SrCa2WN4 in Pmn21, neutral V_{W} defect, 32-atom simulation cell by HSE06 hybrid DFT → theoretical largest Eg near the Fermi energy 2.192 eV, theoretical HOMO-LUMO gap 2.192 eV
Mg2AsPO7 in Cm, neutral V_{O} defect (site 2 of 5), 55-atom simulation cell by HSE06 hybrid DFT → theoretical largest Eg near the Fermi energy 5.735 eV, theoretical HOMO-LUMO gap 5.735 eV
Sr2ScTaO6 in C2/m, Mo_{Ta} defect, site fraction 1/4 by HSE06 hybrid DFT → theoretical largest Eg near the Fermi energy 1.986 eV, theoretical HOMO-LUMO gap 1.853 eV, net spin magnetic moment per cell 1 μB, largest local spin magnetic moment μ_spin 0.580 μB
Hf2Zr2TiS10 in Cm, neutral Ti-on-Zr antisite (site 2 of 2), 30-atom cell by rev-vdW-DF2 → theoretical largest Eg near the Fermi energy 0.394 eV, theoretical HOMO-LUMO gap 0.394 eV